1. O vacancy near the interface of SiO2 on Si0.75Ge0.25(110) at the in-plane lattice constant of Si, 0.3 Å into the amorphous SiO2 from interface 1: HISS (remark: one site in one model; shallow levels aren't counted) stable charge across the gap of Si0.75Ge0.25 0.00 e